1. an O vacancy with added 2 H near the interface of monoclinic HfO2(001) on amorphous SiO2, 5.9 Å into the monoclinic HfO2 from interface 1: TASK (remark: one site in one model; a metastable level in HSE06; an unsure charge correction; its depth differs with its charge; the same calculation in HSE06 missed its lab check) E_t − E_V (-3/-4, m-HfO2) 5.22 eV